Simulation summary

When an In atom (bonded to 6 O; 3.87 Å from the defect) at interstitial H (charge -1; as H on metal; nearest metals Ga at 1.7 Å, Zn at 1.7 Å, Zn at 3.4 Å, In at 3.6 Å and Zn at 3.6 Å) in amorphous InGaZnO4 of low density (4.75 g/cm³) is calculated with DFT-r2SCAN (remark: such values missed their lab check, which had only other elements; a learned potential made the glass; usually not the lowest form at this charge), the nuclear quadrupole interaction constant C_Q(¹¹⁵In) is -196 MHz and the asymmetry parameter of the nuclear quadrupole interaction is 0.43.
When an In atom (bonded to 6 O at 2.03 to 2.42 Å) in amorphous In-Ga-Zn oxide (In:Ga:Zn = 2:2:1) (defect-free, quenched sample 5) is calculated with HSE06 on r²SCAN geometries (remark: such values missed their lab check, which had only other elements; a learned potential made the glass), the nuclear quadrupole interaction constant C_Q(¹¹⁵In) is -381 MHz.
We ran HSE06 on r²SCAN geometries on an In atom (bonded to 6 O; 3.27 Å from the defect) at interstitial H (charge +1; as a hydroxyl; nearest metals Ga at 2.5 Å, In at 2.5 Å, In at 2.5 Å, Zn at 2.7 Å and In at 3.3 Å) in amorphous 4:1:1 indium-gallium-zinc oxide (remark: such values missed their lab check, which had only other elements; a learned potential made the glass) and found that its nuclear quadrupole interaction constant C_Q(¹¹⁵In) is -146 MHz.
We ran HSE06 on r²SCAN geometries on an In atom (bonded to 5 O; 3.60 Å from the defect) at an O vacancy holding one H (charge +1; as H on metal; the missing O was bonded to 1 Ga and 3 Zn; nearest metals Ga at 1.7 Å, Zn at 1.9 Å, Zn at 2.5 Å, Zn at 2.6 Å and Zn at 3.2 Å) in amorphous 1:1:4 indium-gallium-zinc oxide (remark: such values missed their lab check, which had only other elements; a learned potential made the glass; includes a lasting rearrangement of the glass) and found that its nuclear quadrupole interaction constant C_Q(¹¹⁵In) is 175 MHz.
We ran LAK on r²SCAN geometries on an In atom (bonded to 6 O at 2.18 to 2.31 Å) in amorphous 5:1:3 indium-gallium-zinc oxide (pristine structure from quench run 3) (remark: such values missed their lab check, which had only other elements; a learned potential made the glass) and found that its nuclear quadrupole interaction constant C_Q(¹¹⁵In) is -79 MHz.
When an In atom (bonded to 6 O at 2.08 to 2.38 Å) in amorphous 2:1:1 indium-gallium-zinc oxide (pristine structure from quench run 1) is calculated with LAK on r²SCAN geometries (remark: such values missed their lab check, which had only other elements; a learned potential made the glass), the nuclear quadrupole interaction constant C_Q(¹¹⁵In) is 204 MHz.
We ran HSE06 on r²SCAN geometries on an In atom (bonded to 5 O; 2.97 Å from the defect) at an O vacancy (charge 0; the missing O was bonded to 1 In and 2 Ga; nearest metals Ga at 1.5 Å, In at 1.7 Å, Ga at 2.9 Å, In at 3.0 Å and Zn at 3.2 Å) in amorphous 4:2:3 indium-gallium-zinc oxide (remark: such values missed their lab check, which had only other elements; a learned potential made the glass) and found that its nuclear quadrupole interaction constant C_Q(¹¹⁵In) is -113 MHz.
We ran LAK on r²SCAN geometries on an In atom (bonded to 5 O; to 6 O without the defect; 2.59 Å from the defect) at an O vacancy holding one H (charge -1; as H on metal; the missing O was bonded to 3 In and 1 Ga; nearest metals Ga at 1.3 Å, In at 1.7 Å, In at 2.6 Å, In at 2.6 Å and In at 3.7 Å) in amorphous In-Ga mixed oxide with a molar In-to-Ga ratio of 3:1 (remark: such values missed their lab check, which had only other elements; a learned potential made the glass; metals trap two of the electrons, and in HSE06 such forms are almost never as stable as charge +1) and found that its nuclear quadrupole interaction constant C_Q(¹¹⁵In) is -149 MHz.
We ran DFT-r2SCAN on an In atom (bonded to 6 O; 2.51 Å from the defect) at interstitial H (charge +1; as a hydroxyl; nearest metals Zn at 2.2 Å, In at 2.5 Å, In at 2.6 Å, In at 2.7 Å and In at 2.9 Å) in amorphous 10:1:1 indium-gallium-zinc oxide (remark: such values missed their lab check, which had only other elements; a learned potential made the glass) and found that its nuclear quadrupole interaction constant C_Q(¹¹⁵In) is 69 MHz and its asymmetry parameter of the nuclear quadrupole interaction is 0.80.
We ran DFT-r2SCAN on an In atom (bonded to 5 O at 2.16 to 2.36 Å) in amorphous In-Ga-Zn oxide (In:Ga:Zn = 3:1:2) (defect-free, quenched sample 2) (remark: such values missed their lab check, which had only other elements; a learned potential made the glass) and found that its nuclear quadrupole interaction constant C_Q(¹¹⁵In) is 122 MHz and its asymmetry parameter of the nuclear quadrupole interaction is 0.48.
We ran HSE06 on r²SCAN geometries on an In atom (bonded to 6 O; 2.57 Å from the defect) at an O vacancy holding two H (charge +2; as one H on metal and a hydroxyl; the missing O was bonded to 4 In and 1 Zn; nearest metals Zn at 2.0 Å, In at 2.3 Å, In at 2.6 Å, In at 2.7 Å and In at 2.8 Å) in amorphous In-Zn mixed oxide with a molar In-to-Zn ratio of 5:1 (remark: such values missed their lab check, which had only other elements; a learned potential made the glass; the sign means little, as η is near 1) and found that its nuclear quadrupole interaction constant C_Q(¹¹⁵In) is 170 MHz.
We ran HSE06 on r²SCAN geometries on an In atom (bonded to 4 O and 1 H; to 4 O without the defect; 1.99 Å from the defect) at interstitial H (charge -1; as H on metal; nearest metals In at 1.8 Å, In at 2.0 Å, In at 2.8 Å, In at 3.2 Å and In at 3.3 Å) in In2O3 (amorphous) (remark: such values missed their lab check, which had only other elements; a learned potential made the glass; usually not the lowest form at this charge) and found that its nuclear quadrupole interaction constant C_Q(¹¹⁵In) is 176 MHz.